bare hexagonal La2O3(0001), band of the La-O stretch of O bonded to Hf and two La (mixed with the Hf-Cl stretch of Cl bonded to Hf; one mode per cell) at the reacting site after the step HfCl4 → HfCl3* + Cl*, 1.2 nm² cell by r2SCAN+rVV10 (remark: other bonds also changed, which the equation doesn't show; the product may have lower forms; less sure, as it couples to atoms that were held) → contribution of the assigned motion to the band 56 %
OH-terminated amorphous SiO2 (4.1 OH nm⁻²), band of the wag of CH2 bonded to C and N (2 modes per cell) at the reacting site after the step O-H* + SiMe3(NC4H8) → O-SiMe2(NC4H8)* + CH4, 1.5 nm² cell by r2SCAN+rVV10 (remark: one small patch, and a learned potential made the glass; the product may have lower forms) → contribution of the assigned motion to the band 68 %
bare Ru(0001), band of the twist of CH2 bonded to N and Ru (mixed with the rock of CH2 bonded to N and Ru; rock of CH3 bonded to N; one mode per cell) at the reacting site after the step NMe2* → MeN=CH2* + H* (earlier: NMe2 is adsorbed alone), 1.0 nm² cell by r2SCAN+rVV10 (remark: the product may have lower forms) → contribution of the assigned motion to the band 50 %
GaN(10-10) with 1 ML NH2 atop surface Ga and 1 ML H atop surface N (one per site), band of the bend of NH bonded to Ga and Si (the lower in wavenumber of 2 such; one mode per cell) at the reacting site after the step N-H* + SiMe3(NMe2) → N-SiMe3* + HNMe2, 1.0 nm² cell by r2SCAN+rVV10 (remark: the product may have lower forms) → contribution of the assigned motion to the band 58 %
otherwise H-covered Si(110), band of the rock of SiH2 bonded to Ge and Si (mixed with the rock of SiH3 bonded to Si; one mode per cell) at the reacting site after the step Si2H6(g) → Si2H5* + H* (at two bonded surface atoms (bare Si and bare Ge)), 1.3 nm² cell by r2SCAN+rVV10 (remark: the product may have lower forms; less sure, as it couples to atoms that were held) → contribution of the assigned motion to the band 63 %